At the r2SCAN+rVV10 level, SiMe3(NHSiMe3) adsorbed on bare Ti(0001) (coverage 0.84 per nm², intact) (remark: the slab's magnetism is unchecked; the slab's magnetism is probably much exaggerated; at best metastable, as a reacted form is lower in r2SCAN+rVV10) shows a change in surface work function due to the adsorbate of -1.21 eV and an adsorbate magnetic moment, Hirshfeld spin analysis, magnitude of 0.89 μ_B.